Calculated properties

[r²SCAN-L] hexagonal barium palladium antimonide BaPd6Sb4 (No. 187), cadmium dopant on an antimony site (CdSb) (9-fold site), 1 out of 12: density of states within about 0.4 eV of the Fermi level = 0.491 states/eV per atom